First-principles data

| compound | space group | case | method | remark | result |
|---|---|---|---|---|---|
| Rb4BeP2 | R-3m, #166 | (11-20) face, 8.6 Å slab | HSE06 | - | electron affinity 2.01 eV |
| MnNiCl6 | P-31m, #162 | neutral interstitial Cl, 24-atom supercell | mTASK | - | net spin moment of the cell 16 μB; largest spin moment on one atom 4.022 μB |
| TaWN | P4/nmm, #129 | - | MACE-MPA-0 (machine-learned potential) | - | elastic constant C44 89.56 GPa; Poisson's ratio (Hill average) 0.359; longitudinal speed of sound in a polycrystal 5.150 km/s; transverse speed of sound in a polycrystal 2.413 km/s; elastic Debye temperature 349.5 K |
| TaV3Fe4P4 | Pm, #6 | - | MS1 | doubtful: it includes the strain energy of another functional's geometry | energy of formation -0.72 eV/atom |
| cubic potassium bismuthide | - | neutral interstitial Cu, 32-atom supercell | r2SCAN+rVV10 | doubtful: the moment doesn't fit the electron count, so bands are partly filled on this k-mesh | net spin moment of the cell 0.500 μB; largest spin moment on one atom 0.039 μB |
| Hf2TiS4Se2 | - | neutral vacancy on the S sublattice (next to 3 Hf) in a sheet, 27-atom supercell | TPSS | - | electron affinity 5.21 eV |
| Li8PtO6 | R-3 | N substituting for O, 16.7% N | PBEsol | - | net spin moment of the cell 1 μB; largest spin moment on one atom 0.489 μB |
| Hf3Co2Cu | P4/mmm | - | PBEsol+DMFT | - | largest lasting moment of a d shell in the paramagnet 0.364 μB; largest instantaneous moment of a d shell 1.470 μB |
| Zr5Te4 | I4/m, #87 | Ru substitutional on Zr (12-fold site), substituted fraction x = 1/15 | HSE06 | - | substitution energy 1.00 eV |
| Sr3Cr2O8 | C2, #5 | neutral vacancy on the Sr sublattice (8-fold site), 26-atom supercell | r2SCAN | - | net spin moment of the cell 2 μB; largest spin moment on one atom 0.799 μB |
| TiHf6Zr2 | Amm2, #38 | - | PET-OMAD-S (machine-learned potential) | - | shear modulus (Hill average) 42.87 GPa; Young's modulus (Hill average) 112.9 GPa; highest zone-centre vibration of the computed cell 171.9 cm⁻¹; energy of mixing from TiZr8 and TiHf8 in the P6/mmm structure -9.512 meV/atom; Poisson's ratio (Hill average) 0.317; longitudinal speed of sound in a polycrystal 3.749 km/s |
| Nb4ZnSi | P4/mcc, #124 | neutral Zn-on-Si antisite defect, 24-atom supercell | PBEsol | - | density of states within about 0.4 eV of the Fermi level 0.706 states/eV per atom |
| Ba4Sr5Ir | I4/mmm, #139 | neutral interstitial Sr, 30-atom cell, chemical potentials of the pure elements | PBEsol | - | defect formation energy 1.36 eV |
| BaAgBiSe3 | P21/m, #11 | - | r2SCAN | - | energy of formation -1.03 eV/atom |
| CaRh4P3 | P4/mmm, #123 | Pt substitutional on Rh, substituted fraction x = 1/16 | AM05 | doubtful: it includes the strain energy of another functional's geometry | substitution energy 0.65 eV |
| zirconium germanate (ZrGeO4) | C2/c, #15 | Na substitutional on Zr, substituted fraction x = 1/4 | PBEsol+SOC | - | net spin moment of the cell 2.999 μB; largest spin moment on one atom 0.508 μB; largest orbital moment on one atom, in size 0.004 μB |
| Cs3RbPd2H4 | Amm2, #38 | - | r2SCAN | doubtful | hole mass (harmonic mean over directions) 3.272 m_e |
| ordered CoAs0.25Sb0.75 | Pmm2, #25 | Bi substitutional on As, substituted fraction x = 1/4 | PET-OMAD-S (machine-learned potential) | - | substitution energy 0.78 eV |
| VCrPt6 | P4/mmm, #123 | - | PBEsol | - | density of states within about 0.4 eV of the Fermi level 0.981 states/eV per atom; spin polarisation near the Fermi level 55.87 %; largest spin moment on one atom 2.972 μB |
| NdRu2Ge2 | I4/mmm | (100) surface, 8.4 Å film | PBEsol | - | work function 4.34 eV |
| Pt3Se4 | R-3m, #166 | neutral interstitial C, 28-atom supercell, Se-rich conditions | rVV10 | - | defect formation energy 3.76 eV |
| CaAgAs | P-62m, #189 | - | revTPSS | - | energy of formation -0.81 eV/atom |
| PbSi5Ge6 | P3m1 | P substituting for Ge (site 2 of 6), 1 in 18 | LDA | doubtful: it includes the strain energy of another functional's geometry | substitution energy -0.15 eV |
| WMo2O6 | P42/mnm, #136 | (001) face, 12.1 Å slab | r2SCAN+rVV10 | - | work function 3.52 eV |